PBEsol run on Ag₃Sn in Pm3̄m finished: DOS near E_F (about ±0.2 eV) = 0.312 states/eV per atom, Fermi velocity averaged over the Fermi surface = 11.34 10⁵ m/s
vdW-DF-C09 run on ZnNiBi2 in P-3m1 finished: DOS near E_F (about ±0.2 eV) = 0.420 states/eV per atom, Fermi velocity averaged over the Fermi surface = 6.484 10⁵ m/s, Voigt–Reuss–Hill shear modulus = 33.79 GPa, E_Hill = 88.80 GPa, elastic tensor component C11 = 124.4 GPa, elastic tensor component C12 = 64.00 GPa
PW91 run on TaWSe₄, free-standing 2D crystal, in-plane uniaxial ε = +1%, ⊥ shortest lattice translation finished: DOS near E_F (about ±0.2 eV) = 0.514 states/eV per atom
PBE run on HfZrTiN3 in P3m1, -0.75% biaxial strain in the (0001) plane finished: DOS near E_F (about ±0.2 eV) = 0.354 states/eV per atom, E_strain = 1.820 meV atom⁻¹, mean in-plane stress σ_∥ (positive = tensile) = -3.380 GPa
r2SCAN run on ZrTiSe₂Te₂, free-standing 2D crystal (remark: doubtful) finished: DOS near E_F (about ±0.2 eV) = 0.242 states/eV per atom
rev-vdW-DF2 run on FeCo₃ in P4/mmm, ε_biax = -1% in the (001) plane finished: DOS near E_F (about ±0.2 eV) = 1.111 states/eV per atom, Fermi velocity averaged over the Fermi surface = 3.126 10⁵ m/s, spin polarization near E_F = -56.59 %, largest on-site spin moment = 2.353 μB
WC run on ScHfCo₄ in F4̄3m finished: DOS near E_F (about ±0.2 eV) = 1.083 states/eV per atom
vdW-DF-cx run on hcp Ru in P6₃/mmc, pressurized to 2 GPa finished: DOS near E_F (about ±0.2 eV) = 0.766 states/eV per atom, Fermi velocity averaged over the Fermi surface = 7.042 10⁵ m/s
PBEsol run on Fe₂AsI in P6̄m2 finished: DOS near E_F (about ±0.2 eV) = 1.025 states/eV per atom, Fermi velocity averaged over the Fermi surface = 2.061 10⁵ m/s, spin polarization near E_F = -54.82 %, largest on-site spin moment = 1.937 μB
PBEsol+SOC run on W₂CSi in R3̄m finished: DOS near E_F (about ±0.2 eV) = 0.499 states/eV per atom, Fermi velocity averaged over the Fermi surface = 4.855 10⁵ m/s
PBE+D3(BJ) run on Sr₂ZnBi₂ in Ibam finished: DOS near E_F (about ±0.2 eV) = 0.098 states/eV per atom
r2SCAN run on AgBSe₂ in Cm, pressurized to 5 GPa finished: DOS near E_F (about ±0.2 eV) = 0.339 states/eV per atom, Fermi velocity averaged over the Fermi surface = 3.969 10⁵ m/s